## Zr in place of one Mo atom 2.3 Å below the stepped Mo(321) surface
BEEF-vdW on rescaled rev-vdW-DF2 geometries results
remark: the same calculation in rev-vdW-DF2 missed its lab check on pure metals; run without spin, though it may be magnetic
E_f(Zr_Mo) with respect to solid Zr and Mo: -0.17 eV
energy change on moving the impurity to this site from an equivalent site 4.0 Å below the surface: 0.03 eV

## CH3I* → CH3* + I* on the Sc/Si-terminated ScSi(010) surface (lattice constants c < a < b)
harmonic transition-state theory on r2SCAN+rVV10//rev-vdW-DF2 results
remark: the same calculation in rev-vdW-DF2 missed its lab check on barriers
log10 kf(200 °C) in s⁻¹: 13.0
log10 kf(300 °C) in s⁻¹: 13.1
log10 kf(400 °C) in s⁻¹: 13.1
log10 of the reverse rate constant in s⁻¹ at 300 °C, per site at unit coverages: -9.6
log10 of the reactive uptake coefficient per gas-surface collision at T = 300 °C: 0.0